Computed values

compound, space group, case, theory, maximum distance from Ni to its first-shell neighbors [Å], mean transverse normal strain [%]
monoclinic Co₂Pt₅NiSi₈, "Cm, monoclinic", +2% axial strain in the [100] direction, GGA-PBEsol, 2.835, -0.645